DFT results

compound, space group, method, stiffness matrix element C33 [GPa], stiffness matrix element C44 [GPa], stiffness matrix element C66 [GPa], observed
face-centered cubic aluminum, -, revPBE+D3, 146, 50.3, 50.3, "C44 = 28.5 GPa (single crystal, 293 K, ultrasonic)"
AuIn2, Fm-3m, HSE06+D3, 115, 30.8, 30.8, -
C15 ZrCr2, "Fd-3m, cubic", BEEF-vdW, 247, 58.4, 58.4, -
hexagonal chromium monohydride, "P63/mmc, hexagonal", GGA-PBE, 470, 190, 134, -
bixbyite indium(III) oxide, -, vdW-DF-cx, 234, 58.6, 58.6, -
NbFeSb, F-43m, rev-vdW-DF2, 320, 66.1, 66.1, -
alpha-boron suboxide, -, B3LYP, 478, 193, 250, -
half-Heusler HfCoSb, F-43m, r²SCAN+D4, 307, 81.9, 81.9, -
magnesium aluminate spinel, "Fd-3m, cubic", revPBE+D3, 260, 144, 144, "C44 = 154.68 GPa (spinel, single crystal, 298 K, adiabatic, synthetic crystal, ultrasonic pulse-superposition)"
LiCrGe2O6 pyroxene, -, MS2, 172, 59.8, 69.0, -
beta-palladium hydride, -, rVV10, 185, 56.6, 56.6, -
rock-salt rubidium iodide, "Fm-3m, cubic", rVV10, 34.3, 2.4, 2.4, "C44 = 2.77 GPa (single crystal, 300 K)"